We ran DFT-r2SCAN on O vacancy near the amorphous SiO$_2$/amorphous InGaZnO$_4$ interface (model 2) (d = 1.3 Å from interface 2 into a-InGaZnO$_4$, first shell 2 In / 1 Zn) (remark: one site in one model; one charge is only metastable; the glass itself may hold the carrier; a lower structure may be missing; the same calculation in HSE06 missed its lab check) and found that its defect level (+2/0) above E$_V$ of a-InGaZnO$_4$ is 1.82 eV. When V_O–N complex near the a-Al$_2$O$_3$/a-InGaZnO$_4$ interface (depth in a-Al$_2$O$_3$ = 1.4 Å, relative to interface 2) is calculated with TASK (remark: one site in one model; a metastable level in HSE06; the glass itself may hold the carrier; includes a wider rearrangement of the stack; the same calculation in HSE06 missed its lab check), the defect level (+3/+2) above E$_V$ of a-InGaZnO$_4$ is 0.97 eV. We ran TASK on O_i near the a-HfO$_2$/a-InGaZnO$_4$ interface (z = 3.9 Å into a-HfO$_2$ (z = 0 at interface 1), bonding neighbors: q = +2, 3 Hf + 1 O, and q = -2, 3 Hf) (remark: one site in one model; a metastable level in HSE06; the glass itself may hold the carrier; not converged with the cell's size; the same calculation in HSE06 missed its lab check) and found that its defect level (+1/0) above E$_V$ of a-InGaZnO$_4$ is 0.87 eV and its defect level (0/-1) above E$_V$ of a-InGaZnO$_4$ is 1.92 eV.